Computed values

| crystal | case | theory | remark | initial-state ΔBE(Ga 1s) vs. the Ga mean in the defect-free film [eV] | Ga 1s binding energy shift in the initial-state approximation, relative to the same atom without the defect [eV] |
|---|---|---|---|---|---|
| a-InGaO (In:Ga = 1:5) | Ga atom (bonded to 5 O; 2.84 Å from the defect) at interstitial H (charge -1; as H on metal; nearest metals Ga at 1.6 Å, Ga at 2.3 Å, Ga at 2.4 Å, Ga at 2.8 Å and Ga at 3.0 Å) | r2SCAN | not checked against measurements; a learned potential made the glass; usually not the lowest form at this charge; without the cell's charged background, about 0.2 eV higher per unit of positive charge; with the core hole its sign may differ | -0.45 | 0.01 |
| Ga2O3 in the amorphous phase | Ga atom (bonded to 4 O; 3.17 Å from the defect) at an O vacancy (charge 0; the missing O was bonded to 3 Ga; nearest metals Ga at 1.6 Å, Ga at 1.7 Å, Ga at 1.8 Å, Ga at 3.2 Å and Ga at 3.4 Å) | r2SCAN | not checked against measurements; a learned potential made the glass; with the core hole its sign may differ | -0.10 | 0.00 |
| a-In–Ga–Zn–O with cation ratio In:Ga:Zn = 1:3:6 | Ga atom (neighbours O at 1.83, 1.84 and 1.90 Å; H at 1.61 Å; nearest metal Zn at 2.99 Å; 1.61 Å from the defect) at an O vacancy holding one H (charge +1; as H on metal; the missing O was bonded to 2 Ga and 2 Zn; nearest metals Zn at 1.8 Å, Ga at 1.9 Å, Ga at 2.4 Å, Zn at 2.4 Å and Ga at 3.5 Å) | r2SCAN | not checked against measurements; a learned potential made the glass; without the cell's charged background, about 0.2 eV higher per unit of positive charge; with the core hole its sign may differ | 0.72 | 0.21 |
| amorphous In-Ga-Zn oxide (In:Ga:Zn = 1:4:1) | Ga atom (bonded to 4 O; 3.92 Å from the defect) at an O vacancy holding one H (charge +1; as H on metal; the missing O was bonded to 2 Ga and 1 Zn; nearest metals Ga at 1.9 Å, Ga at 1.9 Å, Zn at 2.3 Å, Zn at 3.6 Å and Zn at 3.7 Å) | r2SCAN | not checked against measurements; a learned potential made the glass; without the cell's charged background, about 0.2 eV higher per unit of positive charge; with the core hole its sign may differ | -0.18 | 0.10 |